First-principles data

Crystal	Space group	Method	Remark	Formation energy referenced to the Pm-3m phases of Ag3Cd and Pd3Cd [meV/atom]
tetragonal AgPd5Cd2	I4/mmm	PBEsol	doubtful: the cell and its end members may not have kept one structure	-31.03
Ag3Pd3Cd2	Fmmm	PBEsol	doubtful: the cell and its end members may not have kept one structure	-81.50
Ag2PdCd	P4/mmm	PBEsol	doubtful: the cell and its end members may not have kept one structure	-76.53